(110) rock-salt barium sulphide surface [Fm-3m], 13.7 Å film by revPBE (remark: doubtful: it includes the strain energy of another functional's geometry) → surface energy 0.57 J/m^2
(100) tetragonal BiAlW surface [I4mm], 8.8 Å film by GGA-PBE → surface energy 1.46 J/m^2
OsSb2 [Pnnm], (100) surface, 8.9 Å film by SevenNet-0 (machine-learned potential) → surface energy 1.61 J/m^2
(010) orthorhombic VRuO<sub>4</sub> surface [Cmmm], 9.9 Å film by LDA → surface energy 1.26 J/m^2
(010) monoclinic GeZrO<sub>4</sub> surface [P2<sub>1</sub>/m], 3.7 Å film by MACE-MPA-0 (machine-learned potential) → surface energy 0.51 J/m^2
(010) B27 titanium monosilicide surface, 7.2 Å film by GGA-PBE (remark: doubtful: it includes the strain energy of another functional's geometry) → surface energy 1.94 J/m^2
(11-20) δ1-molybdenum mononitride surface, 7.1 Å film by GGA-PBE (remark: doubtful: it includes the strain energy of another functional's geometry) → surface energy 1.90 J/m^2
(001) B20 rhodium germanide surface, 7.3 Å film by GGA-PBEsol → surface energy 1.34 J/m^2
(001) cubic manganese disulfide surface [Pa-3], 5.5 Å film by MACE-MPA-0 (machine-learned potential) → surface energy 0.67 J/m^2
CoNiAl2 [P4/mmm], (110) surface, 6.0 Å film by LDA (remark: doubtful: it includes the strain energy of another functional's geometry) → surface energy 2.25 J/m^2
(110) tetragonal AlZnMn<sub>2</sub> surface [P4/mmm], 7.7 Å film by GGA-PBEsol → surface energy 2.06 J/m^2
(111) CaF2-type cobalt disilicide surface, 9.2 Å film by WC (remark: doubtful: it includes the strain energy of another functional's geometry) → surface energy 1.72 J/m^2
(0001) alpha-quartz silicon dioxide surface [P3<sub>1</sub>21], 5.5 Å film by GGA-PBE → surface energy 2.21 J/m^2; vs observed: SiO2 (quartz, P3121): mean surface energy = 0.78 J/m² (powder)
SrZrAl2Ge2 [Imm2], (010) surface, 6.4 Å film by PET-OMAD-S (machine-learned potential) → surface energy 0.86 J/m^2
(100) rutile-type ruthenium oxide surface, 4.5 Å film by GGA-PBE → surface energy 1.41 J/m^2
(11-20) wurtzite aluminum arsenide surface, 4.0 Å film by PET-OMat-S (machine-learned potential) → surface energy 0.56 J/m^2
karrooite (magnesium dititanate), (001)-oriented surface, 4.9 Å film by GGA-PBE (remark: doubtful: it includes the strain energy of another functional's geometry) → surface energy 1.08 J/m^2
(010) orthorhombic SnHfO<sub>4</sub> surface [Cmmm], 13.7 Å film by SevenNet-l3i5 (machine-learned potential) → surface energy 1.10 J/m^2
gamma-TiCu [P4/nmm], (100) surface, 4.6 Å film by PET-OMAD-S (machine-learned potential) → surface energy 2.32 J/m^2
(11-20) θ-tantalum mononitride surface [P-6m2], 8.8 Å film by GGA-PBE → surface energy 3.20 J/m^2
(100) orthorhombic Al<sub>4</sub>BSb<sub>5</sub> surface [Imm2], 6.3 Å film by GGA-PBEsol → surface energy 0.67 J/m^2
(001) FeSi-type RuGe surface, 9.7 Å film by GGA-PBE (remark: doubtful: it includes the strain energy of another functional's geometry) → surface energy 1.56 J/m^2
(100) tetragonal ordered In<sub>0.6</sub>Ga<sub>0.4</sub>P surface [I-4m2], 8.2 Å film by PET-OMAD-S (machine-learned potential) → surface energy 0.73 J/m^2
InGaN2 [P3m1], (11-20) surface, 8.4 Å film by PET-MAD-S 1.6 (machine-learned potential) → surface energy 1.42 J/m^2
(100) tetragonal NbSiAs surface [P4/nmm], 8.8 Å film by GGA-PBE → surface energy 1.84 J/m^2
(311) bcc vanadium surface, 6.8 Å film by MEAM (force field) → surface energy 2.70 J/m^2; vs observed: V (bcc, Im-3m): mean surface energy = 2.5 J/m²
(001) B20 cobalt monosilicide surface, 13.3 Å film by GGA-PBE → surface energy 1.90 J/m^2
(11-20) trigonal NiCoRu surface [P3m1], 3.9 Å film by GGA-PBE → surface energy 2.42 J/m^2
(010) orthorhombic ordered Hf<sub>0.5</sub>Ti<sub>0.5</sub>N surface [Pmmn], 4.4 Å film by GGA-PBEsol → surface energy 1.62 J/m^2
LuNiP [F-43m], (110) surface, 6.1 Å film by PET-OMat-S+D3(BJ) (machine-learned potential) → surface energy 1.85 J/m^2
thortveitite (scandium disilicate), (110)-oriented surface, 15.2 Å film by GGA-PBEsol → surface energy 0.96 J/m^2
(001) elemental silver surface, 6.1 Å film by vdW-DF → surface energy 0.86 J/m^2; vs observed: Ag (Fm-3m): mean surface energy = 1.14 J/m² (crystal-vapor)